Calculated properties

## hexagonal lanthanum carbide (LaC8) (space group P6/mmm, #191)
r2SCAN results
density of states within about 0.4 eV of the Fermi energy: 0.186 states/eV per atom

## monoclinic lithium lanthanum titanium oxide (LiLa3Ti4O12) (space group Cm, #8), neutral vacancy on the oxygen sublattice (V_O) (site 8 of 8), 40-atom simulation cell
HSE06 results
density of states within about 0.4 eV of the Fermi energy: 0.272 states/eV per atom

## orthorhombic strontium technetium oxide (SrTcO3) (space group Imma, #74), neutral vacancy on the oxygen sublattice (V_O) (4-fold site), 30-atom simulation cell
vdW-DF-cx results
density of states within about 0.4 eV of the Fermi energy: 0.555 states/eV per atom

## cubic HfMn4In intermetallic (space group F-43m, #216), substitutional zirconium on the hafnium site (Zr_Hf), on 1 of 4 sublattice sites
r2SCAN+rVV10 results
density of states within about 0.4 eV of the Fermi energy: 0.603 states/eV per atom
spin polarisation of the electronic states near the Fermi level: -4.87 %
net spin magnetisation per cell: 52.04 μ_B
largest single-site spin moment (m_max): 3.628 μ_B

## Ta3RhCo8 (space group P2/m), Sc substituting for Ta (next to 12 Co), 1 in 6
optPBE-vdW results
density of states within about 0.4 eV of the Fermi energy: 1.151 states/eV per atom

## SrIr5Zn7 (space group C2), Al substituting for Zn (next to 4 Ir and 6 Zn), 1 in 14
HISS results
density of states within about 0.4 eV of the Fermi energy: 0.343 states/eV per atom

## trigonal CoSn8 intermetallic (space group P31m, #157), neutral tin self-interstitial (Sn_i), 27-atom simulation cell
SG4 results
density of states within about 0.4 eV of the Fermi energy: 0.463 states/eV per atom

## monoclinic PtSn3S5Te3 (space group Cm, #8), substitutional bismuth on the tin site (Bi_Sn) (site 1 of 3), on 1 of 6 sublattice sites
optB88-vdW results
density of states within about 0.4 eV of the Fermi energy: 0.316 states/eV per atom

## cubic NbRhNi4 intermetallic (space group F-43m, #216), substitutional chromium on the niobium site (Cr_Nb), on 1 of 4 sublattice sites
mBEEF results
density of states within about 0.4 eV of the Fermi energy: 0.931 states/eV per atom
spin polarisation of the electronic states near the Fermi level: -17.78 %
net spin magnetisation per cell: 10.86 μ_B
largest single-site spin moment (m_max): 3.225 μ_B

## Co2AuSi4 (space group R-3m), Ag substituting for Au, 1 in 4
HSE06 results
density of states within about 0.4 eV of the Fermi energy: 0.295 states/eV per atom

## orthorhombic NbW6Mo intermetallic (space group Cmmm, #65)
PBEsol results
density of states within about 0.4 eV of the Fermi energy: 0.431 states/eV per atom

## cubic Mg2ScZn intermetallic (space group F-43m, #216)
mTASK results
density of states within about 0.4 eV of the Fermi energy: 0.351 states/eV per atom

## monoclinic Ga4InP2Sb3 (space group Cm, #8), substitutional arsenic on the antimony site (As_Sb) (next to 2 Ga and 2 In), on 1 of 9 sublattice sites
HISS results
remark: doubtful: the average over energy may be far from the value at the Fermi level itself, and can even change the other way
density of states within about 0.4 eV of the Fermi energy: 0.002 states/eV per atom

## hexagonal tantalum tungsten nitride (Ta3W4N7) (space group P-6m2, #187)
v2-sregTM results
density of states within about 0.4 eV of the Fermi energy: 0.419 states/eV per atom

## hexagonal Sc2RhGa3 intermetallic (space group P63/mmc, #194), substitutional cadmium on the gallium site (Cd_Ga), on 1 of 18 sublattice sites
PBEsol results
remark: doubtful: the average over energy may be far from the value at the Fermi level itself, and can even change the other way
density of states within about 0.4 eV of the Fermi energy: 0.606 states/eV per atom

## cubic Cu6YO8Cl (space group Fm-3m, #225)
LDA results
density of states within about 0.4 eV of the Fermi energy: 0.470 states/eV per atom

## trigonal RhCoNiAl3 intermetallic (space group P3m1, #156), substitutional indium on the aluminum site (In_Al) (next to 6 Al, 3 Co, 2 Ni and 3 Rh), dopant: In, 11.1%
r2SCAN results
density of states within about 0.4 eV of the Fermi energy: 0.308 states/eV per atom
spin polarisation of the electronic states near the Fermi level: 25.70 %
net spin magnetisation per cell: 4.359 μ_B
largest single-site spin moment (m_max): 1.153 μ_B

## monoclinic scandium hafnium nitride (ScHf4N5) (space group C2/m, #12)
HSE12s results
density of states within about 0.4 eV of the Fermi energy: 0.220 states/eV per atom

## Zr4S5SeTe2 (space group Pm), Br substituting for S (site 5 of 5), 1 in 15
r2SCAN results
density of states within about 0.4 eV of the Fermi energy: 0.286 states/eV per atom

## trigonal scandium rhodium arsenide (ScRhAs) (space group P31m, #157)
HSE06 results
density of states within about 0.4 eV of the Fermi energy: 0.446 states/eV per atom

## tetragonal Pt2CuGa intermetallic (space group P4/mmm, #123), substitutional gold on the platinum site (Au_Pt), dopant: Au, 25%
HSE06 results
density of states within about 0.4 eV of the Fermi energy: 0.189 states/eV per atom

## TiAl3 (space group I4/mmm), Pt substituting for Al (site 4 of 5), 8.33% Pt
HSE06 results
density of states within about 0.4 eV of the Fermi energy: 0.377 states/eV per atom

## trigonal AlZr3CN (space group P-3m1, #164), substitutional hafnium on the zirconium site (Hf_Zr) (next to 3 C), on 1 of 18 sublattice sites
r2SCAN results
density of states within about 0.4 eV of the Fermi energy: 0.361 states/eV per atom

## full-Heusler Co2MnSi, substitutional lithium on the cobalt site (Li_Co), on 1 of 16 sublattice sites
r2SCAN results
density of states within about 0.4 eV of the Fermi energy: 0.361 states/eV per atom
spin polarisation of the electronic states near the Fermi level: 59.20 %
net spin magnetisation per cell: 38 μ_B
largest single-site spin moment (m_max): 3.199 μ_B